Computed values

gaseous Zn(NEt2)2⁺, doublet, cation of: bis(diethylamido)zinc / ωB97X-D3(BJ) / shortest Zn-N distance (center to ligand): 1.785 Å / longest Zn-N distance (center to ligand): 1.920 Å / N-Zn-N angle: 180 degrees
gaseous Zn(iPr-amd)2, iPr-amd: N,N'-diisopropylacetamidinato / PBE0-D3(BJ) / shortest Zn-N distance (centre to ligand): 2.020 Å / longest Zn-N distance (centre to ligand): 2.026 Å / intrinsic atomic orbital charge on the central Zn: 1.40 e / Bader charge on the central Zn: 1.20 e